DFT results

## Cs$_{3}$NbBr$_{7}$ (Cm)
r²SCAN+rVV10 results
valence-band hole effective mass at an angle of 16° to c: 10 m_e
m* of holes at 16° from the normal to (100): 22 m_e
effective mass of holes in the b direction: 33 m_e

## Y$_{8}$IrGe$_{3}$Te$_{4}$ (R$\bar{3}$m)
r²SCAN+rVV10 results
Y 4d PDOS at E$_{F}$ (states/eV/Y atom): 0.56
Ir 5d PDOS at E$_{F}$ (states/eV/Ir atom): 0.11
Ge 4s PDOS at E$_{F}$ (states/eV/Ge atom): 0.005
Ge 4p PDOS at E$_{F}$ (states/eV/Ge atom): 0.12
Te 5s PDOS at E$_{F}$ (states/eV/Te atom): 0.010
Te 5p PDOS at E$_{F}$ (states/eV/Te atom): 0.040

## Nb$_{6}$PdSn (Cmmm)
r2SCAN results
compression modulus: 179 GPa

## Li$_{4}$CdO$_{3}$ (R$\bar{3}$m)
r2SCAN results
energy above the ground-state hull: 1 meV atom⁻¹
cohesive energy of the solid: 3.79 eV atom⁻¹
mass density: 4.20 g/cm^3